DFT (r2SCAN) run on BaCu2Ga [R-3m] finished: ε_2 at 3 eV excluding the intraband (Drude) term = 4.1, ε_2 at 5 eV excluding the intraband (Drude) term = 3.6
DFT (r2SCAN) run on SrMgCu2Zn [Imm2] finished: ε_2 at 0.5 eV excluding the intraband (Drude) term = 106, ε_2 at 0.75 eV excluding the intraband (Drude) term = 56, ε_2 at 1 eV excluding the intraband (Drude) term = 33, ε_2 at 1.25 eV excluding the intraband (Drude) term = 22, ε_2 at 1.5 eV excluding the intraband (Drude) term = 13, ε_2 at 2 eV excluding the intraband (Drude) term = 9.6
DFT (r2SCAN) run on Sc8C3NS4 [R-3m] finished: ε_2 at 0.5 eV excluding the intraband (Drude) term = 0.39, ε_2 at 0.75 eV excluding the intraband (Drude) term = 0.12, ε_2 at 1 eV excluding the intraband (Drude) term = 0.06, ε_2 at 1.25 eV excluding the intraband (Drude) term = 0.08, ε_2 at 1.5 eV excluding the intraband (Drude) term = 0.73, ε_2 at 2 eV excluding the intraband (Drude) term = 6.2
r²SCAN+rVV10 run on TmTe3 [Cmcm] finished: ε_2 at 0.5 eV excluding the intraband (Drude) term = 24, ε_2 at 0.75 eV excluding the intraband (Drude) term = 32, ε_2 at 1 eV excluding the intraband (Drude) term = 16, ε_2 at 1.25 eV excluding the intraband (Drude) term = 7.3, ε_2 at 1.5 eV excluding the intraband (Drude) term = 4.4, ε_2 at 2 eV excluding the intraband (Drude) term = 2.2
DFT (r2SCAN) run on ScPdAgAl [F-43m] finished: ε_2 at 3 eV excluding the intraband (Drude) term = 7.3, ε_2 at 5 eV excluding the intraband (Drude) term = 7.9
DFT (r2SCAN) run on SrTiGe3 [P6_3/mmc] finished: ε_2 at 3 eV excluding the intraband (Drude) term = 18, ε_2 at 5 eV excluding the intraband (Drude) term = 7.2
DFT (r2SCAN) run on Ag6InGa [R-3] finished: ε_2 at 0.5 eV excluding the intraband (Drude) term = 76, ε_2 at 0.75 eV excluding the intraband (Drude) term = 84, ε_2 at 1 eV excluding the intraband (Drude) term = 57, ε_2 at 1.25 eV excluding the intraband (Drude) term = 34, ε_2 at 1.5 eV excluding the intraband (Drude) term = 23, ε_2 at 2 eV excluding the intraband (Drude) term = 13
DFT (r2SCAN) run on Al8BC5 [R-3m] finished: ε_2 at 3 eV excluding the intraband (Drude) term = 0.43, ε_2 at 5 eV excluding the intraband (Drude) term = 13
DFT (r2SCAN) run on Cu7ZnAl4 [P-1] finished: ε_2 at 0.5 eV excluding the intraband (Drude) term = 73, ε_2 at 0.75 eV excluding the intraband (Drude) term = 33, ε_2 at 1 eV excluding the intraband (Drude) term = 16, ε_2 at 1.25 eV excluding the intraband (Drude) term = 15, ε_2 at 1.5 eV excluding the intraband (Drude) term = 21, ε_2 at 2 eV excluding the intraband (Drude) term = 23
DFT (r2SCAN) run on La5Pt3Cu2Al15 [I4mm] finished: ε_2 at 0.5 eV excluding the intraband (Drude) term = 63, ε_2 at 0.75 eV excluding the intraband (Drude) term = 48, ε_2 at 1 eV excluding the intraband (Drude) term = 30, ε_2 at 1.25 eV excluding the intraband (Drude) term = 27, ε_2 at 1.5 eV excluding the intraband (Drude) term = 28, ε_2 at 2 eV excluding the intraband (Drude) term = 21
DFT (r2SCAN) run on SrRh2B2N [I4/mmm] finished: ε_2 at 0.5 eV excluding the intraband (Drude) term = 3.3, ε_2 at 0.75 eV excluding the intraband (Drude) term = 9.6, ε_2 at 1 eV excluding the intraband (Drude) term = 14, ε_2 at 1.25 eV excluding the intraband (Drude) term = 13, ε_2 at 1.5 eV excluding the intraband (Drude) term = 16, ε_2 at 2 eV excluding the intraband (Drude) term = 14
DFT (r2SCAN) run on Y3Mg3RhZn2 [P-62m] finished: ε_2 at 3 eV excluding the intraband (Drude) term = 8.9, ε_2 at 5 eV excluding the intraband (Drude) term = 5.7
DFT (r2SCAN) run on Sc2Ir5GaSi2 [P4/mbm] finished: ε_2 at 3 eV excluding the intraband (Drude) term = 15, ε_2 at 5 eV excluding the intraband (Drude) term = 12
r²SCAN+U run on CuPt2RhO6 [Cmmm] finished: ε_2 at 0.5 eV excluding the intraband (Drude) term = 1.9, ε_2 at 0.75 eV excluding the intraband (Drude) term = 1.4, ε_2 at 1 eV excluding the intraband (Drude) term = 2.1, ε_2 at 1.25 eV excluding the intraband (Drude) term = 5.7, ε_2 at 1.5 eV excluding the intraband (Drude) term = 6.7, ε_2 at 2 eV excluding the intraband (Drude) term = 6.6
DFT (r2SCAN) run on VWMn4 [F-43m] finished: ε_2 at 0.5 eV excluding the intraband (Drude) term = 92, ε_2 at 0.75 eV excluding the intraband (Drude) term = 52, ε_2 at 1 eV excluding the intraband (Drude) term = 45, ε_2 at 1.25 eV excluding the intraband (Drude) term = 44, ε_2 at 1.5 eV excluding the intraband (Drude) term = 39, ε_2 at 2 eV excluding the intraband (Drude) term = 33
DFT (r2SCAN) run on Sc4SiSeS2 [P2/m] finished: ε_2 at 3 eV excluding the intraband (Drude) term = 6.8, ε_2 at 5 eV excluding the intraband (Drude) term = 7.0
DFT (r2SCAN) run on Mg4HfZn5 [P4/mmm] finished: ε_2 at 3 eV excluding the intraband (Drude) term = 12, ε_2 at 5 eV excluding the intraband (Drude) term = 2.9
DFT (r2SCAN) run on NiAu2 [I4/mmm] finished: ε_2 at 3 eV excluding the intraband (Drude) term = 9.8, ε_2 at 5 eV excluding the intraband (Drude) term = 5.6
DFT (r2SCAN) run on Mg2Zn3Ge [R-3m] finished: ε_2 at 3 eV excluding the intraband (Drude) term = 15, ε_2 at 5 eV excluding the intraband (Drude) term = 2.8
DFT (r2SCAN) run on Y2Al3Si [Pmm2] finished: ε_2 at 0.5 eV excluding the intraband (Drude) term = 28, ε_2 at 0.75 eV excluding the intraband (Drude) term = 24, ε_2 at 1 eV excluding the intraband (Drude) term = 15, ε_2 at 1.25 eV excluding the intraband (Drude) term = 20, ε_2 at 1.5 eV excluding the intraband (Drude) term = 25, ε_2 at 2 eV excluding the intraband (Drude) term = 25
DFT (r2SCAN) run on HfTiNbPd [P4mm] finished: ε_2 at 0.5 eV excluding the intraband (Drude) term = 71, ε_2 at 0.75 eV excluding the intraband (Drude) term = 64, ε_2 at 1 eV excluding the intraband (Drude) term = 49, ε_2 at 1.25 eV excluding the intraband (Drude) term = 33, ε_2 at 1.5 eV excluding the intraband (Drude) term = 28, ε_2 at 2 eV excluding the intraband (Drude) term = 22
DFT (r2SCAN) run on Ba2LaF8 [Immm] finished: ε_2 at 3 eV excluding the intraband (Drude) term = 0.00, ε_2 at 5 eV excluding the intraband (Drude) term = 0.00
DFT (r2SCAN) run on NiSc6S4 [Cmcm] finished: ε_2 at 3 eV excluding the intraband (Drude) term = 6.4, ε_2 at 5 eV excluding the intraband (Drude) term = 5.4
DFT (r2SCAN) run on TmIrSn [P-62m] finished: ε_2 at 3 eV excluding the intraband (Drude) term = 17, ε_2 at 5 eV excluding the intraband (Drude) term = 10